| Compound | Symmetry | System | Theory | Remark | Result |
|---|---|---|---|---|---|
| YAG (YAG) | Ia3̄d | interstitial argon | r²SCAN with HSE06 band edges | the carriers may be the host's own; a lower state may be missing; the guest may have taken a host atom's site | ZPL (e⁻ capture at q = +2) 3.37 eV |
| zircon-type hafnium silicate | - | silicon-site niobium | r²SCAN with HSE06 band edges | this method missed its lab check on levels | zero-phonon transition energy for hole capture by the q = 0 defect 4.84 eV; relaxation energy E_rel (hole capture, initial charge 0) 1.12 eV; ⟨ħω⟩ (h⁺ capture, initial q = 0) 80 meV; lower limit on the Huang–Rhys factor for hole capture by a center of charge 0 14.1; classical energy barrier for hole capture by multiphonon emission at charge 0 3.07 eV; emission bandwidth at 300 K for hole capture by a center of charge 0 0.74 eV |